When NaLa₂CuS₄ in Cmcm, no. 63 is calculated with r²SCAN+rVV10, the ⟨q_Bader⟩(Na) is 0.90 e, the ⟨q_Bader⟩(La) is 1.87 e, the ⟨q_Bader⟩(Cu) is 0.43 e and the ⟨q_Bader⟩(S) is -1.27 e. We ran r2SCAN on V₃Mo₇ in C2/m, no. 12 and found that its ⟨q_Bader⟩(V) is 0.71 e and its ⟨q_Bader⟩(Mo) is -0.31 e. When BaFe₂F₇ in P-1, no. 2 is calculated with r²SCAN+U, the ⟨q_Bader⟩(Ba) is 1.77 e, the ⟨q_Bader⟩(Fe) is 1.86 e and the ⟨q_Bader⟩(F) is -0.78 e. We ran r2SCAN on Nd₃CoGaSe₇ in P6₃, no. 173 and found that its ⟨q_Bader⟩(Nd) is 1.91 e, its ⟨q_Bader⟩(Co) is 0.83 e, its ⟨q_Bader⟩(Ga) is 1.09 e and its ⟨q_Bader⟩(Se) is -1.09 e. We ran r2SCAN on La2Rh5Zn2Sn in P4/mbm and found that its ⟨q_Bader⟩(La) is 1.47 e, its ⟨q_Bader⟩(Rh) is -0.72 e, its ⟨q_Bader⟩(Zn) is 0.13 e and its ⟨q_Bader⟩(Sn) is 0.40 e. When BaRh in Pnma, no. 62 is calculated with r2SCAN, the ⟨q_Bader⟩(Ba) is 1.11 e and the ⟨q_Bader⟩(Rh) is -1.11 e. We ran r2SCAN on ordered MnFe₂Ge₀.₅Si₀.₅ in P-4m2, no. 115 and found that its ⟨q_Bader⟩(Mn) is 0.35 e, its ⟨q_Bader⟩(Fe) is 0.04 e, its ⟨q_Bader⟩(Ge) is -0.48 e and its ⟨q_Bader⟩(Si) is -0.38 e. We ran r2SCAN on Cu₁₀Mn₂Sb₄S₁₃ in I-42m, no. 121 and found that its ⟨q_Bader⟩(Cu) is 0.51 e, its ⟨q_Bader⟩(Mn) is 1.13 e, its ⟨q_Bader⟩(Sb) is 1.06 e and its ⟨q_Bader⟩(S) is -0.89 e. When Cs2Pu2O7 in C2/m is calculated with r²SCAN+U, the ⟨q_Bader⟩(Cs) is 0.90 e, the ⟨q_Bader⟩(Pu) is 2.70 e and the ⟨q_Bader⟩(O) is -1.03 e. We ran r2SCAN on YPt₅Al₂ in I4/mmm, no. 139 and found that its ⟨q_Bader⟩(Y) is 1.82 e, its ⟨q_Bader⟩(Pt) is -1.26 e and its ⟨q_Bader⟩(Al) is 2.24 e. We ran r2SCAN on LiBiS₂ in R-3m, no. 166 and found that its ⟨q_Bader⟩(Li) is 0.91 e, its ⟨q_Bader⟩(Bi) is 1.37 e and its ⟨q_Bader⟩(S) is -1.14 e. When SrGeOSe2 in P212121 is calculated with r2SCAN, the ⟨q_Bader⟩(Sr) is 1.59 e, the ⟨q_Bader⟩(Ge) is 1.69 e, the ⟨q_Bader⟩(O) is -1.33 e and the ⟨q_Bader⟩(Se) is -0.97 e.